First-principles data

Compound	Case	Method	Remark	Result
amorphous indium-gallium oxide (2:1 In:Ga)	O atom (bonded to 1 In and 2 Ga at 1.82 to 2.15 Å), defect-free, quenched sample 3	LAK on r²SCAN geometries	such values missed their lab check; a learned potential made the glass	¹⁷O quadrupole coupling constant (C_Q) 5.52 MHz
amorphous gallium-zinc oxide (1:5 Ga:Zn)	O atom (bonded to 4 Zn at 1.96 to 2.06 Å), defect-free, quenched sample 7	LAK on r²SCAN geometries	such values missed their lab check; a learned potential made the glass	¹⁷O quadrupole coupling constant (C_Q) 3.35 MHz
amorphous indium-zinc oxide (2:1 In:Zn)	O atom (bonded to 4 In at 2.07 to 2.30 Å), defect-free, quenched sample 3	r²SCAN with semicore states	such values missed their lab check; a learned potential made the glass	¹⁷O quadrupole coupling constant (C_Q) -2.67 MHz
amorphous indium-gallium oxide (1:2 In:Ga)	O atom (bonded to 1 In and 2 Ga; 2.59 Å from the defect) at interstitial H (charge -1; as H on metal; nearest metals Ga at 1.7 Å, In at 1.9 Å, In at 2.4 Å, Ga at 2.9 Å and Ga at 3.4 Å)	LAK on r²SCAN geometries	such values missed their lab check; a learned potential made the glass; usually not the lowest form at this charge	¹⁷O quadrupole coupling constant (C_Q) 4.98 MHz
amorphous InGaZnO<sub>4</sub> generated with a cooling rate of 3 K/ps	O atom (bonded to 1 In, 1 Ga and 1 Zn; 2.47 Å from the defect) at interstitial H (charge -1; as H on metal; nearest metals Zn at 1.6 Å, Ga at 1.7 Å, Zn at 3.0 Å, Ga at 3.2 Å and In at 3.3 Å)	HSE06 on r²SCAN geometries	such values missed their lab check; a learned potential made the glass; usually not the lowest form at this charge	¹⁷O quadrupole coupling constant (C_Q) 3.22 MHz
amorphous gallium-zinc oxide (5:1 Ga:Zn)	O atom (of a hydroxyl; neighbours Ga at 1.87 Å (which has 4 O), Ga at 2.19 Å (5 O); H at 0.972 Å; 0.97 Å from the defect) at interstitial H (charge +1; as a hydroxyl; nearest metals Ga at 2.3 Å, Ga at 2.8 Å, Ga at 2.9 Å, Zn at 2.9 Å and Ga at 3.1 Å)	LAK on r²SCAN geometries	such values missed their lab check; a learned potential made the glass	¹⁷O quadrupole coupling constant (C_Q) -6.79 MHz; EFG asymmetry parameter η 0.71
amorphous In-Ga-Zn oxide (In:Ga:Zn = 1:4:1)	O atom (bonded to 3 Ga at 1.84 to 2.04 Å), defect-free, quenched sample 3	LAK on r²SCAN geometries	such values missed their lab check; a learned potential made the glass	¹⁷O quadrupole coupling constant (C_Q) 4.17 MHz
amorphous indium-gallium oxide (1:1 In:Ga)	O atom (bonded to 2 Ga at 1.77 to 1.79 Å), defect-free, quenched sample 8	r²SCAN with semicore states	such values missed their lab check; a learned potential made the glass	¹⁷O quadrupole coupling constant (C_Q) -5.51 MHz
amorphous Ga-Zn oxide (Ga:Zn = 1:1)	O atom (bonded to 2 Ga and 1 Zn; 2.74 Å from the defect) at interstitial H (charge -1; as a hydroxyl; nearest metals Zn at 2.4 Å, Zn at 2.5 Å, Ga at 2.6 Å, Ga at 2.7 Å and Zn at 2.7 Å)	DFT (r2SCAN)	such values missed their lab check; a learned potential made the glass; metals trap two of the electrons; includes a lasting rearrangement of the glass	¹⁷O quadrupole coupling constant (C_Q) 5.99 MHz; EFG asymmetry parameter η 0.70
amorphous indium-gallium oxide (1:5 In:Ga)	O atom (bonded to 1 In and 2 Ga at 1.91 to 2.14 Å), defect-free, quenched sample 8	LAK on r²SCAN geometries	such values missed their lab check; a learned potential made the glass	¹⁷O quadrupole coupling constant (C_Q) 5.55 MHz
amorphous gallium-zinc oxide (2:1 Ga:Zn)	O atom (bonded to 1 Ga and 2 Zn at 1.84 to 1.95 Å), defect-free, quenched sample 4	r²SCAN with semicore states	such values missed their lab check; a learned potential made the glass	¹⁷O quadrupole coupling constant (C_Q) 5.31 MHz
amorphous phase of In-Ga-Zn-O with 1:2:1 cation stoichiometry	O atom (bonded to 1 In and 2 Ga; 3.87 Å from the defect) at interstitial H (charge -1; as a hydroxyl; nearest metals Ga at 2.2 Å, Zn at 2.4 Å, Zn at 2.5 Å, Ga at 2.5 Å and Zn at 2.6 Å)	HSE06 on r²SCAN geometries	such values missed their lab check; a learned potential made the glass; metals trap two of the electrons, and in HSE06 such forms are almost never as stable as charge +1; includes a lasting rearrangement of the glass	¹⁷O quadrupole coupling constant (C_Q) 5.42 MHz
amorphous In-Ga-Zn oxide (In:Ga:Zn = 4:1:1)	O atom (bonded to 2 In, 1 Ga and 1 Zn; 3.01 Å from the defect) at an O vacancy (charge +2; the missing O was bonded to 4 In; nearest metals In at 2.2 Å, In at 2.4 Å, In at 2.5 Å, In at 2.7 Å and In at 3.6 Å)	DFT (r2SCAN)	such values missed their lab check; a learned potential made the glass	¹⁷O quadrupole coupling constant (C_Q) 2.79 MHz; EFG asymmetry parameter η 0.82
amorphous phase of In-Ga-Zn-O with 5:1:3 cation stoichiometry	O atom (bonded to 3 In at 2.07 to 2.19 Å), defect-free, quenched sample 6	r²SCAN with semicore states	such values missed their lab check; a learned potential made the glass	¹⁷O quadrupole coupling constant (C_Q) 3.60 MHz
amorphous phase of In-Ga-Zn-O with 2:3:1 cation stoichiometry	O atom (bonded to 1 In and 2 Ga; 2.33 Å from the defect) at an O vacancy with one H 2.9 Å away (charge -1; as H on metal; the missing O was bonded to 1 In and 2 Ga; the metals nearest to the vacant site are Ga at 1.4 Å, Ga at 1.6 Å, In at 2.2 Å, Ga at 2.8 Å and Ga at 3.5 Å)	DFT (r2SCAN)	such values missed their lab check; a learned potential made the glass; metals trap two of the electrons, and in HSE06 such forms are almost never as stable as charge +1	¹⁷O quadrupole coupling constant (C_Q) 6.00 MHz; EFG asymmetry parameter η 0.41
amorphous In-Zn oxide (In:Zn = 5:1)	O atom (bonded to 3 In and 1 Zn; to 4 In without the defect; 3.19 Å from the defect) at an O vacancy holding two H (charge 0; as two H on metals; the missing O was bonded to 3 In; nearest metals In at 1.8 Å, In at 2.3 Å, In at 2.4 Å, In at 3.1 Å and In at 3.3 Å)	LAK on r²SCAN geometries	such values missed their lab check; a learned potential made the glass	¹⁷O quadrupole coupling constant (C_Q) 1.72 MHz
amorphous In-Ga-Zn oxide (In:Ga:Zn = 1:3:2)	O atom (bonded to 2 In and 1 Zn; to 2 In and 2 Zn without the defect; 3.78 Å from the defect) at interstitial H (charge +1; as a hydroxyl; nearest metals Ga at 2.3 Å, Zn at 2.4 Å, Zn at 2.4 Å, Ga at 2.7 Å and Zn at 2.7 Å)	HSE06 on r²SCAN geometries	such values missed their lab check; a learned potential made the glass	¹⁷O quadrupole coupling constant (C_Q) 4.35 MHz
amorphous indium-zinc oxide (1:2 In:Zn)	O atom (bonded to 1 In and 4 Zn; to 1 In and 3 Zn without the defect; 3.80 Å from the defect) at an O vacancy (charge +2; the missing O was bonded to 2 In and 2 Zn; nearest metals In at 2.4 Å, Zn at 2.5 Å, Zn at 2.7 Å, In at 2.8 Å and Zn at 2.9 Å)	LAK on r²SCAN geometries	such values missed their lab check; a learned potential made the glass; includes a lasting rearrangement of the glass	¹⁷O quadrupole coupling constant (C_Q) -2.18 MHz
amorphous Ga-Zn oxide (Ga:Zn = 1:2)	O atom (bonded to 3 Ga; 3.48 Å from the defect) at interstitial H (charge -1; as a hydroxyl; nearest metals Zn at 2.4 Å, Zn at 2.4 Å, Zn at 2.4 Å, Zn at 2.7 Å and Ga at 2.9 Å)	DFT (r2SCAN)	such values missed their lab check; a learned potential made the glass; it may ionize in a larger cell; metals trap two of the electrons, and in HSE06 such forms are almost never as stable as charge +1; includes a lasting rearrangement of the glass	¹⁷O quadrupole coupling constant (C_Q) 4.82 MHz; EFG asymmetry parameter η 0.68
amorphous In-Ga-Zn oxide (In:Ga:Zn = 3:2:1)	O atom (bonded to 2 In, 1 Ga and 1 Zn; 3.41 Å from the defect) at an O vacancy with one H 2.4 Å away (charge -1; as H on metal; the missing O was bonded to 1 In, 1 Ga and 2 Zn; the metals nearest to the vacant site are In at 1.7 Å, In at 1.9 Å, Ga at 2.5 Å, In at 2.5 Å and In at 3.4 Å)	DFT (r2SCAN)	such values missed their lab check; a learned potential made the glass; it may ionize in a larger cell; metals trap two of the electrons, and in HSE06 such forms are almost never as stable as charge +1	¹⁷O quadrupole coupling constant (C_Q) 1.45 MHz; EFG asymmetry parameter η 0.43
amorphous phase of In-Ga-Zn-O with 2:1:3 cation stoichiometry	O atom (bonded to 1 In and 2 Ga; to 2 In and 2 Ga without the defect; 3.69 Å from the defect) at an O vacancy with one H 3.7 Å away (charge +1; as H on metal; the missing O was bonded to 3 In and 2 Zn; the metals nearest to the vacant site are Zn at 2.2 Å, In at 2.2 Å, In at 2.3 Å, In at 2.5 Å and Zn at 2.5 Å)	HSE06 on r²SCAN geometries	such values missed their lab check; a learned potential made the glass; the sign means little, as η is near 1	¹⁷O quadrupole coupling constant (C_Q) -3.95 MHz